According to harmonic transition-state theory on optB88-vdW//rev-vdW-DF2, the reaction Mo(EtCp)2* → Mo(cyclo[C(CHCH3)CHCHCHCH])(EtCp)* + H* on Mo(110) (remark: the same calculation in rev-vdW-DF2 missed its lab check on barriers) has a decadic logarithm of the forward rate coefficient in s⁻¹ at 200 °C of 7.7, a decadic logarithm of the forward rate coefficient in s⁻¹ at 300 °C of 8.6, a decadic logarithm of the forward rate coefficient in s⁻¹ at 400 °C of 9.3 and a lg(k_rev/s⁻¹) at 300 °C, site-normalised, unit coverages of 3.7. According to harmonic transition-state theory on r²SCAN+rVV10//rev-vdW-DF2, transfer of C6H6 from adsorbed Ru(C6H6) to the Ru(10-15) surface, leaving a Ru adatom (remark: the same calculation in rev-vdW-DF2 missed its lab check on barriers) has a decadic logarithm of the forward rate coefficient in s⁻¹ at 200 °C of 3.7, a decadic logarithm of the forward rate coefficient in s⁻¹ at 300 °C of 5.2, a decadic logarithm of the forward rate coefficient in s⁻¹ at 400 °C of 6.3 and a lg(k_rev/s⁻¹) at 300 °C, site-normalised, unit coverages of 6.7. According to harmonic transition-state theory on optB88-vdW//rev-vdW-DF2, the reaction Rh(EtCp)* + O* → Rh* + cyclo[C(CH2CH3)(O)CHCHCHCH]* on Rh(211) (remark: the same calculation in rev-vdW-DF2 missed its lab check on barriers; the saddle is only one stage's, and another may be higher; DFT didn't follow the whole path) has a common logarithm of the rate constant of the forward reaction in s⁻¹ per site, at 200 °C and unit coverages of -10.1, a common logarithm of the rate constant of the forward reaction in s⁻¹ per site, at 300 °C and unit coverages of -6.2, a common logarithm of the rate constant of the forward reaction in s⁻¹ per site, at 400 °C and unit coverages of -3.5 and a lg(k_rev/s⁻¹) at 300 °C, site-normalised, unit coverages of 4.6.